{"formula": "Ni1 Pt1", "sg": "P2/m, no. 10", "case": "under uniaxial strain of +2% in the [001] direction", "measured": "unstrained Pt0.5Ni0.5 (alloy, disordered fcc, Fm-3m): band gap = 0 eV (a metal, no gap)", "xc": "HISS", "calculated band gap [eV]": 0.00}